Computed values

We ran rev-vdW-DF2 on Sn2BiSb3Te8 [Cm] (+0.75% biaxial strain in the (100) plane) and found that its lattice constant a is 27.58 Å, its lattice constant b is 4.419 Å, its lattice constant c is 7.664 Å, its density is 6.545 g/cm³, its mean distance to the nearest neighbour is 3.089 Å and its shortest distance from Te to its first shell of neighbours is 3.010 Å.

When GeSi2 [P-3m1] is calculated with GGA-PBEsol, the lattice constant a is 3.895 Å, the lattice constant c is 9.522 Å, the density is 3.419 g/cm³, the mean distance to the nearest neighbour is 2.363 Å, the shortest distance from Ge to its first shell of neighbours is 2.388 Å and the longest distance from Ge to its first shell of neighbours is 2.453 Å.

When a two-dimensional structure of Hf3Se5S is calculated with GGA-PBE, the lattice constant a is 6.491 Å, the mean distance to the nearest neighbour is 2.627 Å, the height between the outermost atoms is 3.179 Å, the shortest distance from S to its first shell of neighbours is 2.551 Å and the longest distance from S to its first shell of neighbours is 2.551 Å.

When MoReSe2Te2 [P3m1] is calculated with r2SCAN+D3(BJ), the lattice constant a is 3.463 Å, the lattice constant c is 13.23 Å, the density is 8.405 g/cm³ and the mean distance to the nearest neighbour is 2.585 Å.